Computed values

C16H8F2N2Se2 (space group P21/c) was studied in rVV10, where its heat of formation equals -0.1 eV per atom.

Within hybrid DFT (HSE06), antifluorite Mg2Ge is found to have a theoretical minimum direct band gap of 1.737 eV. When it is measured, the smallest direct gap is 1.64 eV.

GaAl3N3Sb (space group Cm) was studied in MACE-MPA-0 (machine-learned potential) (remark: doubtful: it relaxed to a cell whose proportions differ from the given one's by over 8%), where its frequency of the lowest Γ-point optical mode (negative values denote imaginary frequencies) equals 49.37 1/cm.

Within DFT (r2SCAN), BaSnBi2 (space group Cmcm) ((100) in-plane biaxial strain of +2%) is found to have a density of states within about 0.2 eV of the Fermi energy of 0.450 states/eV per atom, an energy relative to the unstrained structure of 2.604 meV per atom and an average in-plane stress (σ_xx + σ_yy)/2 (tensile > 0) of 0.650 GPa.

Ag2PdF3Br (space group Amm2) (in the unit cell of K2PdF3Br) was studied in hybrid DFT (HSE06), where its theoretical minimum direct band gap equals 2.332 eV.

Pb4Hg2Se3Te3 (space group Cm) (pressurized to 1.5 GPa) was studied in DFT (PBEsol), where its a-axis lattice constant equals 14.08 Å, its lattice constant b equals 4.344 Å, its cell parameter along the c axis equals 12.12 Å, its ρ_calc equals 9.127 g/cm³, its nearest-neighbor distance averaged over all atoms equals 2.955 Å and its average of the 6 shortest interatomic distances from the Hg site equals 2.938 Å.

Within HLE17, Ti2Cu3 (space group P4/nmm) ((001) in-plane biaxial strain of +3.6%) is found to have a net magnetization of 0.2 Bohr magnetons per atom.

NaZrPO5 (space group C2/c) was studied in hybrid DFT (HSE06), where its theoretical energy band gap equals 5.9 eV.